Pbcn-phase HfO2 with Al and V substituting 3.12% and 3.12% of the cations, respectively, no applied stress, one SQS realization with cell contents Hf30AlVO64 by DFT-PBEsol (remark: not checked against measurements) => pseudocubic lattice parameter, shortest axis 4.881 Å, middle pseudocubic lattice parameter 5.164 Å, max(a_pc, b_pc, c_pc) 5.686 Å